* tetragonal ScZr2Pd3 (P4/mmm): r²SCAN field gradient Vzz (Sc) -0.08 ×10²¹ V/m², field gradient's asymmetry (Sc) 0.00, quadrupole coupling size (Sc) 0.419 MHz, highest NQR line (Sc) 0.090 MHz, field gradient Vzz (Zr) -0.33 ×10²¹ V/m², field gradient's asymmetry (Zr) 0.00
* cubic Mg3TiCo2 (Fd-3m): r²SCAN field gradient Vzz (Mg) -1.74 ×10²¹ V/m², field gradient's asymmetry (Mg) 0.65, quadrupole coupling size (Mg) 8.38 MHz, highest NQR line (Mg) 2.35 MHz, field gradient Vzz (Ti) -2.82 ×10²¹ V/m², field gradient's asymmetry (Ti) 0.00
* K2ThMo3O12 (C2/c): r²SCAN field gradient Vzz (K) 1.28 ×10²¹ V/m², field gradient's asymmetry (K) 0.59, quadrupole coupling size (K) 1.87 MHz, highest NQR line (K) 0.985 MHz, field gradient Vzz (Th) 17.4 ×10²¹ V/m², field gradient's asymmetry (Th) 0.97
* orthorhombic Ba2YScO5 (Cmc21): r²SCAN field gradient Vzz (Y) 10.0 ×10²¹ V/m², field gradient's asymmetry (Y) 0.31, field gradient Vzz (Sc) 1.18 ×10²¹ V/m², field gradient's asymmetry (Sc) 0.29, quadrupole coupling size (Sc) 6.27 MHz, highest NQR line (Sc) 1.33 MHz